DFT results

Formula & Space group & Functional & Remark & ω_max(Γ) [cm^-1] \\
\hline
CsRbAgSb & No. 11 & DFT-PBEsol & without LO-TO splitting & 193 \\
Sr₂RuCuSi₂ & No. 115 & DFT-PBEsol & without LO-TO splitting & 364 \\